Crystal & Space group & Case & Functional & Result \\
\hline
NiSe & P4/nmm & - & DFT-LDA & density of states within about 0.2 eV of the Fermi energy 1.069 states/eV per atom; mean Fermi velocity ⟨v_F⟩ 3.172 10⁵ m/s \\
CdPb₃Rh₂ & Fmm2, no. 42 & - & DFT (PBEsol) & density of states within about 0.2 eV of the Fermi energy 0.538 states/eV per atom \\
BrCl₂CsCu & Cmcm, no. 63 & - & r²SCAN+D3(BJ)-ATM & density of states within about 0.2 eV of the Fermi energy 0.595 states/eV per atom; spin polarization near E_F -99.47 %; maximum atom-resolved spin moment 0.565 Bohr magnetons \\
AgCuIn4 & I422 & (100) surface, 10.1 Å film & revPBE & density of states within about 0.2 eV of the Fermi energy 0.481 states/eV per atom \\
orthorhombic CoMnSi (010) & Pnma, no. 62 & 3.6 Å film & DFT-LDA & density of states within about 0.2 eV of the Fermi energy 0.883 states/eV per atom; spin polarization near E_F -5.60 %; maximum atom-resolved spin moment 3.206 Bohr magnetons \\
ordered W₀.₅Mo₀.₅Si₂ & - & (100)-oriented film, about 9 Å thick ({110} on the underlying tetragonal axes), with Ta for the outermost Mo & DFT (r2SCAN) & density of states within about 0.2 eV of the Fermi energy 0.457 states/eV per atom \\
HfZrN2 & P-6m2 & (11-20) surface, 9.4 Å film & DFT (PBE) & density of states within about 0.2 eV of the Fermi energy 0.508 states/eV per atom \\
CoSBr & Pmmn & sheet, 2 layers & DFT (PBE) & density of states within about 0.2 eV of the Fermi energy 0.296 states/eV per atom \\